Task: estimate the HSE06+D3(BJ) result for a S atom occupying a Te lattice site (S_Te) (3-fold site) in rhombohedral Bi2Te3 (1 out of 21).
Answer: computed width of the largest electronic gap close to E_F 0.770 eV and computed energy of the lowest unoccupied state relative to the highest occupied state 0.770 eV
As measured, undoped Bi2Te3 (R-3m) has a band gap of 0.15 eV (300 K).

Q: What does HSE06+D3(BJ) give for a sheet of TiGeTe6 [C2/m] (1 layer)?
A: The CBM depth below vacuum is 4.18 eV.

Q: What does BEEF-vdW give for ZnCuHf4 [P4/mmm]?
A: The DOS within ~0.4 eV of E_F is 0.699 states/eV per atom.

Task: estimate the HISS result for the (11-20) surface of Li2ZrF6 [P-31m] (5.0 Å film).
Answer: CBM depth below vacuum 1.37 eV

Task: estimate the r²SCAN+D3(BJ) result for an isolated sheet of AlPSiS [P3m1] (1 layer thick).
Answer: formation energy from the elements -0.57 eV per atom

Q: What does DFT-LDA give for Si2GeO6 [Cm]?
A: The computed band gap is 4.22 eV.

Q: What does DFT (PBEsol) give for a neutral vacant Y site (Va_Y) (site 1 of 2) in Ga12AgY3 [P4/mmm] (periodic cell with 32 atoms)?
A: The DOS within ~0.4 eV of E_F is 0.389 states/eV per atom.

Task: estimate the TM result for the (110) surface of TiVAl2 [P4/mmm] (7.7 Å film).
Answer: DOS within ~0.2 eV of E_F 0.866 states/eV per atom

Q: What does MS1 give for a Pd atom occupying a Ni lattice site (Pd_Ni) (16-fold site) in AuBe5-type Ni5U (1 out of 20) (remark: doubtful: the moment doesn't fit the electron count, so bands are partly filled on this k-mesh)?
A: The total magnetization of the cell is 1.102 μ_B and the highest spin magnetic moment among all atomic sites is 0.549 μ_B.

Q: What does DFT (PBEsol) give for Nb3Sc2Ge3 [Amm2]?
A: The DOS within ~0.4 eV of E_F is 0.535 states/eV per atom.

Q: What does TASK give for a (110) slab of chalcopyrite BeGeAs2 (film thickness 7.6 Å)?
A: The ionization potential (IP) is 5.28 eV.

Q: What does DFT (PBEsol) give for Y8Ni [P-62m]?
A: The bulk modulus B_0 is 47 GPa.

Task: estimate the HSE06 hybrid DFT result for AgPtO2 [P2/m].
Answer: computed band gap 1.66 eV

Q: What does HSEsol give for a (110) slab of TaY4N5 [I4] (film thickness 15.8 Å)?
A: The DOS within ~0.2 eV of E_F is 0.316 states/eV per atom.

Task: estimate the PBEsol+SOC result for BiCeLi3As [C2/m].
Answer: net magnetic moment μ 0.15 μ_B/atom

Q: What does r²SCAN+rVV10 give for a (010) slab of laurionite-type HPbOI (film thickness 8.3 Å) (remark: doubtful: it includes the strain energy of another functional's geometry)?
A: The surface energy σ is 0.37 J m-2.

Task: estimate the HSE06 hybrid DFT result for a (010) slab of SnPd2BaSb [P2_1/m] (film thickness 9.3 Å) (remark: doubtful: it includes the strain energy of another functional's geometry).
Answer: surface energy σ 0.77 J m-2

Task: estimate the r2SCAN meta-GGA result for a neutral vacant Sn site (Va_Sn) (site 2 of 3) in Sn8La2Mg [P4/mmm] (periodic cell with 33 atoms) (remark: doubtful: the cells may differ in a second way, such as a distortion that only some of them made, so their differences needn't come from the stated change).
Answer: mean outward displacement of first-shell atoms from the defect site 0.022 Å and maximum host-atom displacement Δr_max 0.507 Å

Task: estimate the r2SCAN meta-GGA result for CdPb3SeTe3 [Pmmm].
Answer: lattice constant a 4.453 Å, b 6.389 Å and unit-cell edge length c 8.938 Å

Task: estimate the AM05 result for a neutral vacant Na site (Va_Na) (site 3 of 4) in InNa5S4 [P2_1/m] (40-atom supercell, referenced to the pure elements) (remark: doubtful: it includes the strain energy of another functional's geometry).
Answer: E_f 2.75 eV

Q: What does r²SCAN-L give for a (101) slab of Al5Co4Ta [P4/mmm] (film thickness 11.1 Å)?
A: The E_vac − E_F is 4.00 eV.

Task: estimate the PET-OMat-S (machine-learned potential) result for a (110) slab of ZnMgSe2 [Pna2_1] (film thickness 10.7 Å).
Answer: surface energy σ 0.49 J m-2

Task: estimate the r2SCAN meta-GGA result for a (110) slab of AuO [P2_1/c] (film thickness 14.0 Å).
Answer: ⟨d_NN⟩ 2.011 Å, film thickness (nucleus to nucleus) 12.32 Å and shortest interatomic distance d_min 1.958 Å

Task: estimate the rVV10 result for an isolated sheet of Sn2ZrS2Se4 [Cm] (2-layer-thick film) (remark: doubtful).
Answer: CBM depth below vacuum 5.98 eV

Task: estimate the DFT-LDA result for an Ag atom occupying a Pt lattice site (Ag_Pt) (site 2 of 2) in Pt2IrLa3 [C2/m] (1 out of 12) (remark: doubtful: it includes the strain energy of another functional's geometry).
Answer: energy of substitution 2.03 eV

Task: estimate the vdW-DF-C09 result for a (110) slab of ZnAuYLa [P4mm] (film thickness 10.2 Å).
Answer: DOS within ~0.2 eV of E_F 0.958 states/eV per atom

Task: estimate the r²SCAN+SOC result for SmTl3 [Pm-3m].
Answer: net magnetic moment μ 1.50 μ_B/atom

Task: estimate the DFT (PBEsol) result for W4NbTa [P-1].
Answer: v_L (polycrystal) 5.092 km/s, aggregate shear-wave velocity V_S 2.701 km/s and Θ_D (elastic) 355.1 K

Q: What does r²SCAN+SOC give for ZrScN2 [R-3m] (remark: doubtful: it includes the strain energy of another functional's geometry)?
A: The formation energy from the elements is -2.11 eV per atom.

Task: estimate the TM result for a Sb atom occupying a S lattice site (Sb_S) in galena (PbS) [Fm-3m] (6.25% Sb doping) (remark: doubtful).
Answer: total magnetization of the cell 0.077 μ_B and highest spin magnetic moment among all atomic sites 0.016 μ_B

Task: estimate the DFT (PBEsol) result for wurtzite BeSe [P63mc].
Answer: median of the energy distribution of optical transitions 6.376 eV

Task: estimate the HSE06 hybrid DFT result for Ga2In2P3As [P1].
Answer: computed width of the largest electronic gap close to E_F 1.241 eV and computed energy of the lowest unoccupied state relative to the highest occupied state 1.241 eV